IrRuGe4 (P4/mmm) by r²SCAN => E_form -0.08 eV/atom
half-Heusler ErPtBi by rVV10+U => magnetic moment 1.01 Bohr magnetons per atom
KZrO3 (C2/m) by HSE06 => atomic volume 14.5 A^3/atom
orthorhombic SnO₂ (Pnma), lattice parameters set to TiO₂ values by PBEsol => wavenumber of the lowest-lying optical phonon at the Brillouin zone centre (negative if imaginary) 78.20 cm⁻¹, mean electronic dielectric constant ε_∞ 4.197, long-wavelength index of refraction (isotropic average) 2.049 [expt.: unstrained SnO2 (P42/mnm): electronic permittivity = 4.1 (approximate value); unstrained SnO2 (rutile, P42/mnm): refractive index = 2 (approximate)]
orthorhombic BeHg₂ZnTe₄ (Pmm2) by PBEsol => directionally averaged hole effective mass (harmonic mean) 0.097 m_e, shear modulus (VRH average) 20.09 GPa, isotropic Young's modulus in the Voigt–Reuss–Hill (VRH) scheme 52.86 GPa, ν_H 0.316, longitudinal sound velocity v_l (polycrystalline) 3.268 km/s
hexagonal ScZn₂ (P6/mmm), ε_biax = -3% in the (0001) plane, all other strains zero by HSE06 => wavenumber of the lowest-lying optical phonon at the Brillouin zone centre (negative if imaginary) 117.7 cm⁻¹
Ta2WIr (Fm-3m) by SevenNet-0 (machine-learned potential) (remark: without LO-TO splitting) => highest phonon wavenumber at q = 0 (without LO–TO splitting) 96 cm⁻¹
hexagonal CrSnO₂ (P6₃/mmc), ε_biax = +1.5% in the (11-20) plane by PET-OMat-S (machine-learned potential) (remark: without LO-TO splitting) => highest phonon wavenumber at q = 0 (without LO–TO splitting) 546 cm⁻¹
tetragonal Ir₂PdSi₂ (P4/mbm) by SevenNet-0 (machine-learned potential) => bulk modulus B 246 GPa
tetragonal Ba₅Bi₂OTe (P4/mmm) by MACE-MPA-0 (machine-learned potential) => E_form -1.50 eV/atom
tetragonal ScNb₄Cu (P4/mmm), lattice parameters set to ScZr₄Cu values by PBEsol => N(E) within ~0.2 eV of E_F 1.660 states/eV per atom, Drude ħω_p (rms average over x, y and z) 4.051 eV, in-plane Drude plasma frequency 4.312 eV, c-axis Drude plasma frequency 3.471 eV, ρ × λ (directional average) 9.127 10⁻¹⁶ Ω m², basal-plane resistivity scaling figure of merit (ρ_0λ) 7.836 10⁻¹⁶ Ω m²
Cs2Rb4OTe2 (C2/m) by PBEsol => atomic volume 37.6 A^3/atom